Computed values

formula	symmetry	theory	result
Cu2CoSiSe4	Fmm2, orthorhombic	SevenNet-0 (machine-learned potential)	shear modulus (Hill average) 18.11 GPa; Young's modulus (Hill average) 49.60 GPa; highest zone-centre vibration of the computed cell 343.4 cm⁻¹; Poisson's ratio (Hill average) 0.370; longitudinal speed of sound in a polycrystal 4.102 km/s; transverse speed of sound in a polycrystal 1.866 km/s
MgY2ScC	P4/mmm, tetragonal	PET-MAD-S 1.6 (machine-learned potential)	shear modulus (Hill average) 53.78 GPa; Young's modulus (Hill average) 130.9 GPa; elastic constant C11 155.8 GPa; elastic constant C12 21.75 GPa; elastic constant C13 45.56 GPa; elastic constant C33 159.7 GPa
CdInSbSe	R3m, rhombohedral	PET-OMAD-S (machine-learned potential)	shear modulus (Hill average) 19.15 GPa; Young's modulus (Hill average) 50.14 GPa; elastic constant C11 74.33 GPa; elastic constant C12 31.20 GPa; elastic constant C13 26.22 GPa; elastic constant C33 78.02 GPa
Li2YLuSeS3	Pm, monoclinic	PET-OMat-S+D3(BJ) (machine-learned potential)	shear modulus (Hill average) 34.08 GPa; Young's modulus (Hill average) 84.61 GPa; Poisson's ratio (Hill average) 0.241; longitudinal speed of sound in a polycrystal 4.559 km/s; transverse speed of sound in a polycrystal 2.662 km/s; elastic Debye temperature 326.3 K